Computed values

* 1T-tin disulfide: DFT-r2SCAN volume per atom 24.4 Å³ per atom